{"compound": "gas-phase ion-pair formation e⁻ + SeMeCl → SeCl⁻ + CH3⁺ + e⁻", "method": "r2SCAN-D4//ωB97X-D3(BJ)", "remark": "not checked against measurements", "thermochemical threshold E_th(0 K) [eV]": 10.23}
{"compound": "solution-phase equilibrium [Cu(C2H4NO2)(H2O)4]⁺ ⇄ [Cu(C2H4NO2)(OH)(H2O)2] + H⁺ + H2O (solvent: water)", "system": "ligand, in any protonation state: glycinate", "method": "ωB97M-V/C-PCM//B3LYP-D4 with no outer waters and a literature proton hydration energy", "remark": "the same calculation in ωB97M-V/SMD missed its lab check", "acidity constant pK_a at 25 °C": 5.6}
{"compound": "wz-Al0.83Sc0.17N with a cation-site Ga concentration of 8.33%", "system": "stress-free, one quasi-random Al36Sc8Ga4N48 cell", "method": "DFT-LDA", "static relative permittivity ε_r normal to c at constant strain": 9.10, "static dielectric constant along c at fixed strain": 11.41}
{"compound": "short-circuited MoN(0001)/Hf0.5Zr0.5O2(001)/MoN(0001) capacitor with a polar Pca2_1 film and Mo-terminated electrodes", "system": "8 cation planes thick, ordered alloy, NiAs-type MoN strained to fit the film, abrupt single-domain model, polarization counted from cubic fluorite", "method": "PBEsol on r2SCAN+rVV10 geometries", "remark": "the same calculation in HSE06 missed its lab check; the electrode is strained by up to 8.1%", "electron barrier height for polarization directed away from the interface [eV]": 1.11, "E_C − E_F at the interface that the polarisation points towards [eV]": 1.81, "p-type Schottky barrier with polarisation pointing away from the interface [eV]": 2.94, "φ_Bp at the interface where P points from the film into the electrode [eV]": 2.24}
{"compound": "clean InAs(110)", "system": "etch step HBr(g) → Br (on 1 In) + H (on 1 As) (HBr splitting its H-Br bond, starting over In and As), 1.57 nm² cell", "method": "transition-state theory on RPBE//r2SCAN+rVV10", "remark": "not checked against measurements", "log10 r (r in s⁻¹ per free site) from the gas phase at 1 Torr, 25 °C": -1.3, "log10 r (r in s⁻¹ per free site) from the gas phase at 1 Torr, 250 °C": 0.4, "log10 r (r in s⁻¹ per free site) from the gas phase at 1 Torr, 600 °C": 1.4}
{"compound": "wurtzite GaN with Sr on 4.17% of the cation sites and Hf on 4.17% of the cation sites", "system": "stress-free, one quasi-random Ga44Sr2Hf2N48 cell", "method": "DFT (PBEsol)", "remark": "the same calculation in r2SCAN+rVV10 missed its lab check", "basal-plane high-frequency permittivity ε_∞,11, 3 ∥ c": 6.07, "optical dielectric constant along the c-axis": 6.29}
{"compound": "Mo in the symmetric tilt Σ3(111)/[1-10] GB of fcc Cu", "system": "one solute atom per 0.66 nm²", "method": "DFT (r2SCAN)", "remark": "this method missed its lab check", "segregation energy at the most stable site, relative to a substitutional site in bulk Cu (negative = favorable segregation) [eV]": -0.02}
{"compound": "V_Al on the Al–Lu-terminated L1_2 Al3Lu(100) surface", "system": "ideal cut, lowest-energy termination", "method": "r2SCAN + transition-state theory with r2SCAN vibrations", "remark": "this method missed its lab check on pure metals' adatoms; uses lower magnetic states in which it wasn't relaxed", "log10 D of the defect itself, not weighted by its concentration, in cm²/s at 300 °C": -24.2, "log10 of the surface mass-transport diffusivity δD (cm³/s) at 100 °C, stoichiometric crystal": -61.1, "log10 of the surface mass-transport diffusivity δD (cm³/s) at 300 °C, stoichiometric crystal": -42.5, "log10 of the surface mass-transport diffusivity δD (cm³/s) at 400 °C, stoichiometric crystal": -37.4}
{"compound": "amorphous Al2O3 surface at a coverage of 7.2 OH per nm²", "system": "O atom (bonded to C, and to Al of the surface) of intact adsorbed hexafluoroacetylacetone (enol), coverage 0.90 per nm²", "method": "r2SCAN+rVV10", "remark": "one small patch, and a learned potential made the glass; the surface is metastable, as it has a lower form", "r(O-C) [angstrom]": 1.25, "O–Al bond length to the surface [angstrom]": 1.91, "height z (z = 0 at the top heavy atom of the adsorbate-free surface) [angstrom]": -0.1}
{"compound": "zirconium-doped rocksalt AlN, dopant site fraction 18.8%, compensating cation-vacancy site fraction 6.25%", "system": "stress-free, one quasi-random Al36Zr9N48 cell", "method": "r2SCAN+rVV10", "remark": "this method missed its lab check", "relative energy (wurtzite phase = 0) [meV per formula unit]": 178.4}
{"compound": "m-phase ZrO2 (P21/c) with a silicon content of 6.25% of all cations", "system": "clamped to the polar phase's (001) plane at 0% biaxial strain, in its own lowest orientation, one quasi-random Zr30Si2O64 cell", "method": "DFT (r2SCAN)", "remark": "not checked against measurements", "smallest of the three pseudocubic lattice parameters [angstrom]": 5.060, "intermediate pseudocubic lattice parameter [angstrom]": 5.328, "long-axis lattice parameter of the pseudocubic cell [angstrom]": 5.387}
{"compound": "CoSi2", "space_group": "Fm-3m", "system": "silicon-on-cobalt antisite defect", "method": "DFT (r2SCAN)", "relaxation volume in a 96-site supercell [Å³]": 7.2, "Bader charge of the Si antisite atom [e]": -0.80}